Computed values

Q: What does EAM (force field) give for Ag1 Co1 Cu2 (Pmm2, No. 25)?
A: The volume is 13 Å³/atom.

Q: What does r2SCAN give for Na1 O5 P1 Zr1 (C2/c, No. 15) (biaxial ε∥ = +3.6%, (001) plane)?
A: The volume is 13 Å³/atom.

Q: What does MACE-MPA-0 (machine-learned potential) give for Ba3 O1 Si1 (Pm-3m, No. 221)?
A: The volume is 31 Å³/atom.

Task: estimate the r2SCAN+D3(BJ) result for Al2 Ga1 Se3 (C2/m, No. 12).
Answer: volume 25 Å³/atom